Calculated properties

We ran rev-vdW-DF2 on subsurface interstitial P under the Si-terminated NbSi2(10-12) surface (1.0 P atoms/nm², most stable site up to 2.15 Å deep) (remark: this method missed its lab check on pure metals; a host atom moved far off its site; metastable, as a structure with a displaced host atom lies over 1 eV lower) and found that its absorption energy (P taken from gaseous PH3 minus 3/2 H2, negative if exothermic) is 2.07 eV and its energy relative to P on the surface is 3.55 eV.
We ran binary-encounter-Bethe (BEB) theory on G0W0 levels//ωB97X-D3(BJ) on gaseous SF3Br (name: bromotrifluorosulfur) (remark: not checked against measurements) and found that its electron energy at the peak of the ionization cross section is 93 eV.
We ran DD-PBE0 on HSE06 geometries on a defect pair of substitutional magnesium on the zinc site and substitutional tin on the zinc site in wurtzite ZnO (charge +1, spin 1/2, about Cs symmetry, nucleus: O with 1 Mg at 1.96 Å and 3 Zn at 1.97 to 2.02 Å, 3.18 Å from the atom with the most spin) (remark: probably depends on the cell's size) and found that its isotropic ¹⁷O hyperfine coupling a is -24.2 MHz, its axial ¹⁷O hyperfine coupling b (A∥ = a + 2b) is -1.23 MHz, its quadrupole coupling eQVzz/h of ¹⁷O is 1.97 MHz and its net spin on the atom (in its Voronoi cell) is 0.013 electrons.
We ran hybrid DFT (HSE06) on a defect pair of substitutional molybdenum on the indium site and an indium vacancy defect in c-In2O3 (on the In site with 6 O neighbours at a mean 2.18 Å and the In site with 6 O neighbours at a mean 2.19 Å, net spin 1 μB at charge +1 and 0 μB at charge 0) (remark: one charge is never the lowest (negative U)) and found that its transition level above valence band (+1/0) is 1.04 eV and its transition level below conduction band (+1/0) is 1.57 eV.
When the ligand transfer O* + CCl4 → O-CCl3* + Cl*, which hands Cl to a top Ni atom (originally bonded to 5 O) on clean NiO(100) surface (1.38 nm² cell) is calculated with r²SCAN+rVV10 (remark: not checked against measurements; a spin crossing wasn't calculated; its electronic state is in doubt; other bonds change too), the activation barrier (from an intermediate) is 1.32 eV, the transition-state energy (relative to the separated reactants) is 0.31 eV, the reverse barrier is 2.14 eV and the overall barrier (largest rise from any state to a later one) is 1.32 eV.
When a defect pair of substitutional indium and substitutional indium in diamond cubic Si [Fd-3m] (in its lowest form at each charge) is calculated with DFT (r2SCAN), the transition level above valence band (0/-1) is 0.57 eV, the pressure coefficient of the transition level's height above the valence band (0/-1) is -2 meV/GPa and the pressure coefficient of the transition level's depth below the conduction band (0/-1) is -16 meV/GPa.
We ran transition-state theory on rev-vdW-DF2//r²SCAN+rVV10 on the reaction NH3(g) + CH3* → NH2* + CH4(g) (exchange with a surface group; the molecule's H atom bonds to the surface group's C atom, and the rest of the molecule stays on the surface) at a surface In atom next to N on otherwise clean GaN(10-10) surface (a neighbouring N bears H, 1.32 nm² cell) (remark: not checked against measurements) and found that its log10 of the rate of crossing the barrier in s⁻¹ (from the gas at 1 Torr, per free site, 700 °C) is 1.0, its log10 of the rate of crossing the barrier in s⁻¹ (from the gas at 1 Torr, per free site, 900 °C) is 1.1, its log10 of the rate of crossing the barrier in s⁻¹ (from the gas at 1 Torr, per free site, 1100 °C) is 1.2, its log10 of the rate constant of crossing the barrier in s⁻¹ (from the adsorbed state, 700 °C) is 5.6, its log10 of the rate constant of crossing the barrier in s⁻¹ (from the adsorbed state, 900 °C) is 6.9 and its log10 of the rate constant of crossing the barrier in s⁻¹ (from the adsorbed state, 1100 °C) is 7.8.
When the reaction O-H* + O-Cu(acac)* → (O)2Cu* + Hacac (later ligand exchange; following O-H* + Cu(acac)2 → O-Cu(acac)* + Hacac; the grafted Cu is bonded to one O and one OH of the surface) on amorphous SiO2 with 4.1 OH per nm² (1.45 nm² cell) is calculated with r²SCAN+rVV10 (remark: may be largely strain; one patch of a glass that a learned potential made), the length of the new Cu-O bond in the product is 1.82 Å.
We ran DFT (r2SCAN) on a defect pair of substitutional carbon on the oxygen site and substitutional yttrium on the zirconium site in m-ZrO2 (charge +3, at a 3-fold site of O, C1 symmetry, local vibrational mode: the 2nd highest of 3, mainly a stretch of O-C) and found that its share of the mode's kinetic energy (on the defect's C) is 0.66, its share of the mode's kinetic energy (on an O 1.32 Å from the defect's C) is 0.28 and its share of the mode's kinetic energy (on an O 1.30 Å from the defect's C) is 0.04.
When a defect pair of substitutional fluorine on the carbon site and substitutional germanium on the silicon site in 4H-SiC (4H polytype, charge 0, spin 1/2, on the hexagonal site of Si and the quasi-cubic site of C, about C1 symmetry, nucleus: Si with 3 C at 1.83 to 1.85 Å and 1 Si at 2.65 Å, with the most spin) is calculated with r²SCAN on HSE06 geometries, the net spin on the atom (in its Voronoi cell) is 0.368 electrons.
When an In atom (bonded to 6 O; 3.58 Å from the defect) at interstitial H (charge +1; as a hydroxyl; nearest metals Ga at 2.4 Å, Ga at 2.5 Å, Ga at 3.2 Å, Ga at 3.2 Å and In at 3.5 Å) in amorphous mixed oxide of indium, gallium and zinc in the atomic proportions 2:3:1 is calculated with HSE06 on r²SCAN geometries (remark: such values missed their lab check, which had only other elements; a learned potential made the glass; includes a lasting rearrangement of the glass), the quadrupole coupling C_Q of ¹¹⁵In is -282 MHz.
When a defect pair of an oxygen vacancy defect and interstitial hydrogen in monoclinic HfO2 [P2_1/c] (on the O site with 3 Hf neighbours at a mean 2.08 Å, net spin 0 μB at charge +3 and 1 μB at charge +2) is calculated with r²SCAN + one-dimensional multiphonon theory with HSE06 coupling (remark: one charge is never the lowest (negative U); the pair isn't bound at some charges; from an extrapolated curve; other routes probably dominate; such values missed their lab check badly, and real capture can be far faster), the direct multiphonon capture cross-section at 300 K (electron capture at charge +3) is 4e-15 cm².
We ran hybrid DFT (HSE06) on a defect pair of substitutional strontium on the hafnium site and substitutional tantalum on the hafnium site in ordered Hf0.5Zr0.5O2 [Pc] (polar orthorhombic phase, Hf and Zr in alternate (001) planes, charge -2, spin 1/2, about C1 symmetry, nucleus: O with 1 Ta at 2.04 Å, 1 Zr at 2.13 Å and 1 Hf at 2.14 Å, 2.04 Å from the atom with the most spin) and found that its principal ¹⁷O hyperfine value (smallest in size) is -3.72 MHz, its principal ¹⁷O hyperfine value (middle in size) is 7.00 MHz, its principal ¹⁷O hyperfine value (largest in size) is 8.49 MHz and its core-polarization part of the isotropic ¹⁷O hyperfine coupling is 1.11 MHz.
We ran harmonic transition-state theory on optB88-vdW//rev-vdW-DF2 on Hf(NH)F3* → Hf(NH)F2* + F* on Hf/N-terminated HfN(100) (remark: the same calculation in rev-vdW-DF2 missed its lab check on barriers) and found that its log10 of the forward rate constant in s⁻¹ (200 °C) is -0.6, its log10 of the forward rate constant in s⁻¹ (300 °C) is 1.9, its log10 of the forward rate constant in s⁻¹ (400 °C) is 3.7 and its log10 of the backward rate constant in s⁻¹ (300 °C, per site at unit coverages) is 6.4.
We ran HISS on Ga_As near the HfO2/GaAs(110) interface (5.2 Å into the GaAs from interface 1, the upper (110) face of GaAs against HfO2, at a site bonded to 4 Ga) (remark: one site in one model; the same calculation in HSE06 missed its lab check) and found that its effective correlation energy U (charge 0) is 0.55 eV and its effective correlation energy U (charge -1) is 0.10 eV.
When Mg-substituted wurtzite BeO (8.33% cation-site substitution) (stress-free, one quasi-random Be44Mg4O48 cell, lowest unconstrained path found for polarization reversal in 48 formula units) is calculated with HSE06 on r²SCAN+rVV10 geometries (remark: not checked against measurements), the switching barrier is 40.9 meV per formula unit.
We ran r²SCAN molecular dynamics on the recoil ejection of N from the surface of AlN(0001) with every top Al capped, three quarters by OH and one quarter by H2O (kick along the outward normal to the N atom, which has 4 N-Al bonds to the surface and lies 2.87 Å below the highest atom, 1.00 nm² cell at 0 K) (remark: not checked against measurements; it passes close to another atom) and found that its threshold recoil energy is 15.7 eV and its ratio of the threshold recoil energy to the frozen-atom removal energy is 1.37.
We ran hybrid DFT (HSE06) on a defect pair of substitutional fluorine on the oxygen site and substitutional titanium on the hafnium site in hafnon (HfSiO4) (charge -1, spin 1, about Cs symmetry, nucleus: Hf with 8 O at 2.10 to 2.31 Å, 3.55 Å from the atom with the most spin) and found that its net spin on the atom (in its Voronoi cell) is 0.004 electrons and its net d spin on the atom (in its PAW sphere) is 0.004 electrons.
When Ti-doped rutile GeO2 (P42/mnm) with 4.17% of the Ge sites substituted (1.5×10²¹ cm⁻³) (periodic array of neutral dopants, at the undoped r2SCAN lattice, no spin-orbit coupling) is calculated with LAK on r²SCAN geometries (remark: not checked against measurements), the mean energy of the second-lowest Ti d level in the conduction band (above the valence band edge) is 5.90 eV, the bottom of the second-lowest Ti d level in the conduction band (above the valence band edge) is 5.43 eV, the top of the second-lowest Ti d level in the conduction band (above the valence band edge) is 6.36 eV, the filling of the second-lowest Ti d level in the conduction band is 0.0 % and the share on Ti of the second-lowest Ti d level in the conduction band is 40 %.
We ran r²SCAN ΔSCF on r²SCAN+rVV10 geometries on an O atom (in OH; bonded to H, and to Ge of the surface) of the adsorbed product of the step H2O → OH* + H* (H2O dissociates at a bond to H) on clean Ge(100)-p(2×2) with buckled dimers (coverage 0.78 per nm²) (remark: the product may have lower forms) and found that its core-level O 1s binding energy (from the vacuum level of the adsorbate-free surface, calibrated to one measured line) is 536.07 eV.
We ran DD-RSH-CAM on substitutional cerium on the beryllium site in wurtzite BeO [P6_3mc] and found that its distance from the Ce atom to its nearest neighbour, O (charge -4) is 2.13 Å and its displacement of the Ce atom from the lattice site (charge -4) is 0.26 Å.
When gaseous Ru(N(CH3)2)F4 is calculated with r²SCAN-D4//ωB97X-D3(BJ), the energy of the quartet relative to the doublet is 4.0 kJ/mol.
When the product complex of the gas-phase abstraction Ru(EtCp)(dmpd) + F → Ru(cyclo[C(CHCH3)CHCHCHCH])(dmpd) + HF (doublet; dmpd: 2,4-dimethylpentadienyl) is calculated with ωB97X-D3(BJ), the C-H distance (bond that the reaction breaks) is 3.07 Å, the C-H Mayer bond order (bond that the reaction breaks) is 0.00, the F-H distance (bond that the reaction forms) is 0.95 Å and the F-H Mayer bond order (bond that the reaction forms) is 0.87.
When an isolated La atom dissolved in compacted a-SiO2 (Fermi level at mid-gap) is calculated with DFT (r2SCAN) (remark: not checked against measurements; the glass is a bond-switching model), the most stable charge state is 1 e.